{"formula": "Mo(110)-(2×1) with 0.5 ML of O in threefold hollow sites", "case": "C atom (bonded to 3 H and N; one of 4 alike) of intact adsorbed SiMe2(NMe2)2, coverage 0.89 per nm²", "xc": "RPBE ΔSCF on r2SCAN+rVV10 geometries", "remark": "not checked against measurements", "core-level C 1s binding-energy shift (relative to C bonded to 3 H and N in gaseous SiMe2(NMe2)2, after adding the adsorbate-free surface's work function) [eV]": -0.71}
{"formula": "pristine ruthenium (0001) substrate", "case": "surface Ru atom (bonded to 9 Ru, and to Hf of the adsorbate; level with the adsorbate-free surface's top heavy atom) beside reacted HfCp2Me2 (split into C11H13Hf (on Ru) and CH3 (on Ru)), coverage 0.99 per nm²", "xc": "PBEsol ΔSCF on r2SCAN+rVV10 geometries", "remark": "its lab check passed, but had no case like this; other products may be lower", "core-level Ru 3d5/2 binding energy (from the Fermi level, calibrated to one measured line) [eV]": 279.54, "core-level Ru 3d5/2 binding-energy shift (relative to the substrate's own line) [eV]": -0.45}
{"formula": "SiO2/Si0.75Ge0.25(001) system with the in-plane lattice parameter fixed to that of Si", "case": "Si atom (bonded to 1 H at 1.47 Å and 3 O at 1.61 to 1.64 Å; 3.6 Å into the amorphous SiO2 from the interface) in a stack", "xc": "HSE06 ΔSCF", "remark": "atoms' shifts narrowly missed their lab check; one small model of the interface; the alloy is an ordered stand-in; the frozen core made Si's shifts 12% too large in test molecules; includes this model's interface dipole", "core-level Si 2p binding-energy shift (relative to the mean line inside the Si0.75Ge0.25) [eV]": 3.64}
{"formula": "amorphous SiO2 with 4.1 OH per nm²", "case": "(benzene)(1,3-cyclohexadiene)ruthenium adsorbed on a full inhibitor layer of bis(dimethylamino)dimethylsilane (bound by SiMe2(NMe2)2 + H* → SiC4H12N* + C2H7N; 2.1 per nm²), less one molecule per cell,, 1.45 nm² cell", "xc": "ωB97M-V//r2SCAN+rVV10", "remark": "not checked against measurements; one patch of a glass that a learned potential made; the reference layer relaxed to a lower form; the slab has a lower form", "molecular adsorption energy (negative if bound) [eV]": -0.94}